Calculated properties

crystal & system & method & remark & initial-state Ga 1s binding-energy shift (relative to its element's mean in the defect-free film) [eV] & initial-state Ga 1s binding-energy shift (relative to the same atom without the defect) [eV] \\
\hline
amorphous InGaZnO4 of low density (4.75 g/cm³) & Ga atom (bonded to 4 O; 3.82 Å from the defect) at interstitial H (charge +1; as a hydroxyl; nearest metals Zn at 2.3 Å, Zn at 2.4 Å, In at 2.6 Å, Zn at 2.7 Å and Ga at 2.9 Å) & r2SCAN & not checked against measurements; a learned potential made the glass; without the cell's charged background, about 0.2 eV higher per unit of positive charge; with the core hole its sign may differ & 0.18 & 0.13 \\